Simulation summary

crystal & symmetry & system & method & result \\
\hline
Mg4Zr4Pd3Pt5 & Cm & - & GGA-PBEsol & heat of formation -0.84 eV atom⁻¹ \\
(001) Zr8Cu surface & I4/mmm & 8.4 Å thick film & r²SCAN & γ_surf 1.47 J/m2 \\
(11-20) Mg2B surface & P-3m1 & 9.4 Å thick film & GGA-PBEsol & density of states within about 0.2 eV of the Fermi energy 0.411 states/eV per atom \\
Sc5RhIn4 & P4/mmm & - & GGA-PBEsol & heat of formation -0.60 eV atom⁻¹ \\
(100) Ti2VO4 surface & Fdd2 & 9.5 Å thick film & GGA-PBEsol & γ_surf 1.36 J/m2 \\
(10-11) hexagonal Ti3Sn surface & - & 10.3 Å thick film & r²SCAN & WF 3.48 eV \\
(11-20) MgCdSSe surface & P3m1 & 10.4 Å thick film & mBEEF & ionization potential (IP) 6.63 eV \\
(100) ScAu3 surface & Pmmn & 7.2 Å thick film & GGA-PBEsol & γ_surf 1.22 J/m2 \\
TiV3 & Cmcm & (001) surface, 6.3 Å film & r²SCAN & density of states within about 0.2 eV of the Fermi energy 1.340 states/eV per atom \\
KNa2YCl6 & R-3 & - & GGA-PBEsol & theoretical density 2.221 g/cc; nearest-neighbor distance averaged over all atoms 2.697 Å; a 7.307 Å; average distance between K and its 6 nearest neighbours 3.087 Å; average distance between Na and its 6 nearest neighbours 2.854 Å \\
(10-10) ScZnIn surface & P-62m & 13.1 Å thick film & r²SCAN & density of states within about 0.2 eV of the Fermi energy 0.635 states/eV per atom \\
(10-11) Co7Pt6 surface & R-3m & 4.0 Å thick film & PBEsol+DMFT & largest long-lived d-shell local moment in the paramagnetic state 1.732 μ_B; maximum instantaneous local moment of a d shell 1.948 μ_B \\
Au2Ag7 & P-62m & - & GGA-PBEsol & density of states within about 0.2 eV of the Fermi energy 0.254 states/eV per atom; Voigt–Reuss–Hill shear modulus 27.69 GPa; VRH-averaged elastic modulus E 77.46 GPa; elastic stiffness constant C11 184.0 GPa; elastic stiffness constant C12 116.1 GPa; elastic stiffness constant C13 81.71 GPa \\
Ta6RhPt5 & Immm & - & r²SCAN & a 3.971 Å; lattice parameter b 8.138 Å; lattice parameter c 11.90 Å \\
LaZn3Si & I4mm & neutral lanthanum-on-zinc antisite (La_Zn) (4-fold site), vs. pure elements, 25 atoms/cell & GGA-PBEsol & formation energy 2.09 eV \\
CoNiCuSi & F-43m & neutral nickel-on-cobalt antisite (Ni_Co), supercell size: 32 atoms & r²SCAN+rVV10 & density of states within about 0.4 eV of the Fermi energy 0.452 states/eV per atom; spin polarization P close to the Fermi level -11.68 %; M_tot per cell 8.76 μ_B; highest spin magnetic moment among all atomic sites 1.403 μ_B \\